First-principles data

At the DFT-LDA level, HfRb2IBr5 in #107 (remark: doubtful: it includes the strain energy of another functional's geometry) shows a formation energy from the elements of -1.84 eV atom⁻¹.

According to DFT (PBEsol), RbKMg2Sb2 in P4mm (remark: without LO-TO splitting) has an ω_max(Γ) of 263 cm-1.

According to rSCAN, In4P3Sb in P-43m has a calculated band gap Eg of 0.31 eV.

At the PET-OMat-S (machine-learned potential) level, Ag2In intermetallic in #227 (remark: without LO-TO splitting) shows an ω_max(Γ) of 226 cm-1.

At the rev-vdW-DF2 level, MgSn2 in P-62m (remark: doubtful) shows an average DOS within approximately ±0.2 eV of the Fermi level of 0.446 states/eV per atom.

According to optB88-vdW, ScBiSeTe2 in #166 has a calculated minimum vertical band gap of 0.863 eV.

According to vdW-DF3-opt2, Ni2CuIn intermetallic in #123 has an average DOS within approximately ±0.2 eV of the Fermi level of 0.349 states/eV per atom, an average band velocity magnitude at EF of 4.376 10⁵ m/s, an isotropic shear modulus μ (Hill approximation) of 66.71 GPa, a Young's modulus (Voigt–Reuss–Hill average) of 175.2 GPa, an elastic modulus C11 of 218.6 GPa and an elastic modulus C12 of 116.8 GPa.

At the SCAN+rVV10 level, CrRu3 in Pm-3m shows a calculated band gap Eg of 0.00 eV.